OH-terminated α-cristobalite SiO2(101), 4.9 single SiOH/nm², reaction Co(CO)3(NO) → Co(CO)2(NO)* + CO (neutral ligand's displacement), in-plane supercell area 1.63 nm² by transition-state theory on r2SCAN+rVV10 (remark: not checked against measurements) -> log k (base 10, s⁻¹) referenced to the adsorbed state, T = 300 °C 1.5, log k (base 10, s⁻¹) referenced to the adsorbed state, T = 400 °C 3.3